When Ge$_2$SiSe$_6$ [C2/c] is calculated with r2SCAN+rVV10, the volumetric mass density is 4.48 g/cc, the signed distance to the hull of all other phases (positive above) is 51 meV atom⁻¹ and the cohesive energy is 3.56 eV per atom.

When Ni4SiB [Pnma] is calculated with r²SCAN, the volumetric mass density is 7.81 g/cc, the signed distance to the hull of all other phases (positive above) is 24 meV atom⁻¹, the cohesive energy is 5.31 eV per atom and the Fermi-level density of states is 0.49 per eV per atom.